- the reaction AlHI* → AlI* + H* on Al-terminated D023-ZrAl3(110): r2SCAN+rVV10//rev-vdW-DF2 (remark: the same calculation in rev-vdW-DF2 missed its lab check) activation barrier relative to the adsorbed reactant 0.32 eV
- one extra Ta atom in 7% F fluorosilicate glass (SiOF), q = +2, midgap Fermi level, mean over the most stable site in each supercell: DD-PBE0 on r2SCAN geometries (remark: not checked against measurements; the glass is a bond-switching model) E_sol (ref. free Ta atom) -3.03 eV
- monoclinic ZrO2 (P21/c), C on O's site next to Ta on Zr's site, charge 0, spin 1/2, on the O site with 4 Zr at a mean 2.21 Å, about C1 symmetry, nucleus: O with 4 Zr at 2.15 to 2.27 Å, 2.76 Å from the atom with the most spin: hybrid DFT (HSE06) (remark: this charge is never the stable one) oxygen-17 hyperfine interaction tensor eigenvalue closest to zero -1.34 MHz, intermediate-magnitude principal value of the ¹⁷O hyperfine tensor -1.58 MHz, largest-magnitude principal value of the ¹⁷O hyperfine tensor -11.2 MHz, A_iso^core(¹⁷O) 2.30 MHz
- amorphous In-Ga oxide (In:Ga = 2:1), In atom (with a share of the trapped electrons; neighbours O at 2.11, 2.12, 2.24 and 2.39 Å; nearest metal Ga at 2.65 Å; 3.33 Å from the defect) at interstitial H (charge -1; as a hydroxyl; nearest metals In at 2.4 Å, Ga at 2.4 Å, In at 2.6 Å, In at 2.6 Å and In at 3.1 Å): LAK ΔSCF on r2SCAN geometries (remark: not checked against measurements; a learned potential made the glass; metals trap two of the electrons, and in HSE06 such forms are almost never as stable as charge +1; includes a lasting rearrangement of the glass; without the cell's charged background, about 0.2 eV higher per unit of positive charge) core-electron binding energy shift ΔCEBE of In 3d from the In mean in the defect-free film -0.48 eV
- clean Si(111)(2×2) with adatoms, band of the wag of AsH2 bonded to Si (one mode per cell) at the reacting site after the step AsH3(g) → AsH2* + H* (at an adatom and the nearest rest atom (bare Si and bare Si)), slab model with a cell area of 1.5 nm²: DFT (PBEsol) (remark: not checked against measurements; the product may have lower forms; rough, from few k-points) infrared band strength per cell, summed over the two in-plane axes 24 km/mol
- Ti2CN (I41/amd), Re diffusion by exchange with a vacancy, alloy with ordered site occupancy, diffusing atom at a Ti lattice site, forming a pair with a missing Ti atom: DFT (r2SCAN) (remark: not checked against measurements) impurity–vacancy binding energy (positive if attractive) 0.48 eV
- Ta2AlC (P63/mmc), Si diffusion by exchange with a vacancy, substitutional on the Al site, paired with V_Al: DFT (r2SCAN) (remark: not checked against measurements) impurity–vacancy binding energy (positive if attractive) 0.24 eV
- hydroxylated HfO2 (monoclinic) (-111), 2.3 terminal + 2.3 bridging OH/nm^2, reaction O-H* + O-Zr(NMe2)3* → (O)2Zr(NMe2)2* + HNMe2 (later ligand exchange; following O-H* + Zr(NMe2)4 → O-Zr(NMe2)3* + HNMe2; the grafted Zr is bonded to two O of the surface), 1.31 nm² simulation cell: HSE06-D3(BJ)//r2SCAN+rVV10 (remark: not checked against measurements) reaction energy to the separated products at the best site found 1.12 eV
- 3C-silicon carbide, C-C pair (C_Si–C_Si), most stable geometry for each charge state: DD-r2SCAN (remark: not checked against measurements) V_rel (q = +2, EF = VBM) -14.6 Å3, Ω_rel for q = +2 with EF at the conduction-band minimum -15.2 Å3, min. slope of formation energy vs. (001) biaxial tensile strain across orientational variants of the defect, q = +2, EF = VBM 271 meV/%, upper bound over defect orientations of the formation energy change per unit tensile biaxial strain in the (001) plane, charge +2, Fermi level at VBM 323 meV/%, strain sensitivity of the defect formation energy under [110] uniaxial tensile stress, signed minimum over orientations (q = +2, Fermi level at VBM) 69 meV/%, upper limit over orientations of the formation energy vs. tensile strain slope, uniaxial stress along [110], charge +2, Fermi energy at the valence band edge 219 meV/%
- an Al dangling bond (backed by three N) near the interface of Si3N4 on the polar faces of Al0.25Ga0.75N, 0.7 Å into the Al0.25Ga0.75N from interface 1, the metal face, (0001), of Al0.25Ga0.75N against Si3N4, total charge 0, reaction: Al• + H2 → Al-H + H: hybrid DFT (HSE06) (remark: one path at one site in one model; not checked against measurements) reaction energy from isolated reactants to isolated products 0.93 eV
- thermal ALD of Cu on Cu(111) from Cu(hfac)(vtms), then O2, then NH3, doses: 10 Pa for 2 s then 100 Pa for 10 s then 100 Pa for 10 s, with 5 s purges, hfac: hexafluoroacetylacetonate, vtms: vinyltrimethylsilane, SiC5H12: a mean-field microkinetic model on r2SCAN+rVV10//rev-vdW-DF2 (worse than guessing on published processes) (remark: this model missed its lab check; a ligand's loss in the gas isn't simulated, so a lack of growth or a window may be false; the model has no sink for the precursor's carbon, so any that stays limits growth; saturation is unsure, as dense layers rebuild the surface) T_min of the ALD window (scan range 50–400 °C) 350 °C
- SiHI2 adsorbed on Co/Si-terminated CoSi(100) precovered with 0.6 iPr-dad per nm², 1.56 nm² cell, iPr-dad: 1,4-diisopropyl-1,4-diazabutadiene: r2SCAN+rVV10//rev-vdW-DF2 (remark: the same calculation in rev-vdW-DF2 missed its lab check on clean surfaces; an adsorbed state may be short-lived; the slab's lower magnetic state isn't used; the clean surface's cell may differ in width) change in adsorption energy relative to the clean surface (positive = weaker binding) 0.04 eV